Mg3Ir5B2 (P4/mbm) / r2SCAN meta-GGA / CIE L* 71 / CIELAB a* 10 / color parameter b* -1 / chroma (C*_ab) 10
Ni20Zn3B6 (Fm-3m) / r2SCAN meta-GGA / CIE L* 81 / CIELAB a* 0.00 / color parameter b* 13 / chroma (C*_ab) 13
intermetallic TiCrMn₂ (No. 123) / r2SCAN meta-GGA / CIE L* 71 / CIELAB a* 3 / color parameter b* 2 / chroma (C*_ab) 4
Sc4TiAu5 (P4/mmm) / r2SCAN meta-GGA / CIE L* 67 / CIELAB a* 12 / color parameter b* 12 / chroma (C*_ab) 17
scandium nickel rhodium boride (ScNi₂RhB) (No. 123) / r2SCAN meta-GGA / CIE L* 78 / CIELAB a* 3 / color parameter b* 6 / chroma (C*_ab) 6
intermetallic IrPtGa₂ (No. 123) / r2SCAN meta-GGA / CIE L* 74 / CIELAB a* 5 / color parameter b* 0.00 / chroma (C*_ab) 5
strontium palladium silver nitride (Sr₂PdAgN) (No. 123) / r2SCAN meta-GGA / CIE L* 71 / CIELAB a* -1 / color parameter b* -3 / chroma (C*_ab) 3
yttrium nickel phosphide (YNi₂P₂) (No. 129) / r2SCAN meta-GGA / CIE L* 75 / CIELAB a* -1 / color parameter b* 0.00 / chroma (C*_ab) 1
La₂Pt₄GeSb₃ (No. 115) / r2SCAN meta-GGA / CIE L* 75 / CIELAB a* -4 / color parameter b* 2 / chroma (C*_ab) 5
intermetallic Ca₂CuZn (No. 38) / r2SCAN meta-GGA / CIE L* 86 / CIELAB a* -3 / color parameter b* 3 / chroma (C*_ab) 4
CaRh5As2 (Immm) / r2SCAN meta-GGA / CIE L* 80 / CIELAB a* -2 / color parameter b* 3 / chroma (C*_ab) 3
intermetallic ThMg₃Rh₄ (No. 166) / r2SCAN meta-GGA / CIE L* 80 / CIELAB a* -2 / color parameter b* -1 / chroma (C*_ab) 2
zirconium gold indium nitride (Zr₄AuInN₂) (No. 187) / r2SCAN meta-GGA / CIE L* 77 / CIELAB a* 6 / color parameter b* 2 / chroma (C*_ab) 7
Nd2Ni2In (P4/mbm) / r2SCAN meta-GGA / CIE L* 80 / CIELAB a* -2 / color parameter b* 2 / chroma (C*_ab) 3
barium indium arsenide (BaIn₂As) (No. 99) / r2SCAN+rVV10 / CIE L* 74 / CIELAB a* 2 / color parameter b* -8 / chroma (C*_ab) 8
Ba2Mg5In5 (Pmmm) / r2SCAN meta-GGA / CIE L* 84 / CIELAB a* 2 / color parameter b* 1 / chroma (C*_ab) 2
ordered Mg₂In₀.₅Ga₀.₅ (No. 123) / r2SCAN meta-GGA / CIE L* 80 / CIELAB a* -12 / color parameter b* -12 / chroma (C*_ab) 17
zirconium rhodium silicide (Zr₂RhSi) (No. 26) / r2SCAN meta-GGA / CIE L* 80 / CIELAB a* 0.00 / color parameter b* 4 / chroma (C*_ab) 4
intermetallic Y₄Ag₂InAl (No. 166) / r2SCAN meta-GGA / CIE L* 74 / CIELAB a* 2 / color parameter b* 0.00 / chroma (C*_ab) 2
intermetallic Sc₂Pt₄InAl (No. 164) / r2SCAN meta-GGA / CIE L* 72 / CIELAB a* 6 / color parameter b* -3 / chroma (C*_ab) 7
intermetallic Li₂PdIn (No. 216) / r2SCAN meta-GGA / CIE L* 92 / CIELAB a* -4 / color parameter b* 24 / chroma (C*_ab) 25
V₄GeC₂Sb (No. 187) / r2SCAN meta-GGA / CIE L* 77 / CIELAB a* -1 / color parameter b* 4 / chroma (C*_ab) 5
intermetallic Hf₂NbBi (No. 123) / r2SCAN meta-GGA / CIE L* 76 / CIELAB a* 3 / color parameter b* 2 / chroma (C*_ab) 3
calcium zirconium nitride (CaZr₂N₃) (No. 71) / r2SCAN meta-GGA / CIE L* 53 / CIELAB a* 0.00 / color parameter b* -6 / chroma (C*_ab) 6
yttrium copper gold antimonide (Y₄Cu₂AuSb₈) (No. 121) / r2SCAN meta-GGA / CIE L* 75 / CIELAB a* 0.00 / color parameter b* -1 / chroma (C*_ab) 1
Ba2RhGa7 (P-4m2) / r2SCAN meta-GGA / CIE L* 82 / CIELAB a* -1 / color parameter b* 7 / chroma (C*_ab) 7
intermetallic Cu₃Ag (No. 47) / r2SCAN meta-GGA / CIE L* 86 / CIELAB a* 2 / color parameter b* 9 / chroma (C*_ab) 9
intermetallic Ni₂HfSn (No. 194) / r2SCAN meta-GGA / CIE L* 73 / CIELAB a* 1 / color parameter b* 0.00 / chroma (C*_ab) 1
gold antimonide (Au₃Sb) (No. 59) / r2SCAN meta-GGA / CIE L* 88 / CIELAB a* 0.00 / color parameter b* 4 / chroma (C*_ab) 4
lanthanum manganese tin carbide (La₂₁Mn₈Sn₇C₁₂) (No. 225) / r2SCAN meta-GGA / CIE L* 72 / CIELAB a* 3 / color parameter b* 3 / chroma (C*_ab) 4
NbAuZn (I4mm) / r2SCAN meta-GGA / CIE L* 77 / CIELAB a* 2 / color parameter b* 1 / chroma (C*_ab) 2
CrB-type ZrAl (Cmcm) / r2SCAN meta-GGA / CIE L* 74 / CIELAB a* 2 / color parameter b* 2 / chroma (C*_ab) 3